DFT results

HSE06-D3(BJ)//r2SCAN+rVV10 predicts that a neutral Te atom on Si's site in clean Si(001)-(2×1) surface with P as the topmost atomic layer (surface supercell of 2.36 nm²) (remark: r2SCAN+rVV10 missed its lab check) has a segregation energy from layer 9 to layer 2, negative if favorable of -1.26 eV, a segregation energy from the ninth to the third atomic layer (under a dimer row), negative if favourable of -0.14 eV and a segregation energy from layer 9 to layer 6, negative if favorable of -0.03 eV.